Q: What does hybrid DFT (HSE06) give for Mn on Ga's site in zinc-blende GaAs in F-43m (charge -1, 5 unpaired electrons)?
A: The distance between Mn and its 4 nearest As neighbours is 2.51 angstrom and the Mn–As bond-stretching force constant (4 nearest As neighbours) is 5.7 eV/Å².